DFT results

- Cr3FeSi4 (space group R3), +3.6% biaxial strain in the (0001) plane: DFT-PBE net magnetic moment μ 0.4 Bohr magnetons per atom
- BaRuO2S (space group P4/mmm): DFT-PBE (remark: doubtful) net magnetic moment μ 0.4 Bohr magnetons per atom
- L12 Fe3Pt: AM05 net magnetic moment μ 2.2 Bohr magnetons per atom [experiment: saturation moment per atom 2.2 μB (Cu3Au (L1_2) type, ordered, extrapolated to 0 K, magnetization)]
- RhMn (space group #123): DFT-PBEsol (remark: not the ground state) net magnetic moment μ 0.6 Bohr magnetons per atom
- KV2O5 (space group #59): DFT-r2SCAN net magnetic moment μ 0.1 Bohr magnetons per atom
- CoTi (space group Pm-3m): optB86b-vdW net magnetic moment μ 0.4 Bohr magnetons per atom
- Fe2Co3Ni3 (space group #47): DFT-PBE net magnetic moment μ 1.5 Bohr magnetons per atom
- TiTaO4 (space group #65), on the lattice of YTaO4: HSEsol net magnetic moment μ 0.2 Bohr magnetons per atom